DFT results

With optPBE-vdW, we obtain for cubic VMnFeSn (F-43m) (remark: without LO-TO splitting) a highest zone-center phonon of 275 cm-1.
Calculations on Er3InN (Pm-3m) with MACE-MPA-0 (machine-learned potential) (remark: without LO-TO splitting) yield a highest zone-center phonon of 297 cm-1.